## Ru(0001)-(2×2) with 0.25 ML of O in hcp sites, C atom (in C4H11NSi; bonded to 3 H and C; 3.3 Å above the adsorbate-free surface's top heavy atom) of reacted SiH3(NEt2) (split into C4H11NSi (on O and Ru) and 2 × H (on Ru)), adsorbed at a surface density of 0.99 × 10¹⁴ per cm²
r²SCAN+rVV10 results
remark: other products may be lower
bond length d(C-H): 1.09 Å
d(C–C): 1.52 Å

## clean (101) face of TiO2 in the anatase structure, C atom (bonded to 3 H and N; one of 2 alike) of intact adsorbed HNMe2, adsorbed at a surface density of 0.86 × 10¹⁴ per cm²
r²SCAN+rVV10 results
bond length d(C-H): 1.09 Å
bond length d(C-N): 1.47 Å
vertical offset Δz from the highest non-H atom of the pre-adsorption surface: 2.2 Å